crystal; space group; experimental value; method; formation energy per atom [eV per atom]
In3P4Tl; No. 215; -; r2SCAN; -0.24
H3La3N4; No. 107; -; r2SCAN; -1.02
Al2As4HgSi; No. 82; -; r2SCAN+rVV10; -0.29
titanium(IV) oxide; No. 12; TiO2 (phase not stated): formation enthalpy -944.7 kJ/mol (298 K); r2SCAN+U; -3.28
Bi16Te23; No. 12; -; r2SCAN+rVV10; -0.19
FeIrTa6; No. 200; -; r2SCAN; -0.27
CGeTh2; No. 166; -; r2SCAN; -0.55
Ca2MgB12O21; Pm; -; r2SCAN; -2.73